* Mn<sub>4</sub>FeTe<sub>5</sub> (manganese iron telluride) (space group R-3m, #166): r2SCAN magnetic moment 0.40 μB per atom
* Zr-Nb compound ZrNb<sub>6</sub> (space group R-3, #148): r2SCAN magnetic moment 0.00 μB per atom